Computed values

| compound | space group | theory | mean distance from the Ti site to its 14 nearest neighbours [Å] |
|---|---|---|---|
| monoclinic Al2TaTi2W3 | C2, monoclinic | DFT (r2SCAN) | 2.938 |
| monoclinic Mo3Ti2 | C2/m, monoclinic | DFT (r2SCAN) | 2.932 |